Calculated properties

[r²SCAN + SOC] PbGeP2O8 (C2/c, monoclinic), electrons as charge carriers: Seebeck coefficient at 300 K (doping 1e+18 per cm³) = -478 μV/K, Seebeck coefficient at 300 K (doping 1e+19 per cm³) = -283 μV/K, Seebeck coefficient at 300 K (doping 1e+20 per cm³) = -113 μV/K, Seebeck coefficient at 300 K (doping 1e+21 per cm³) = -21 μV/K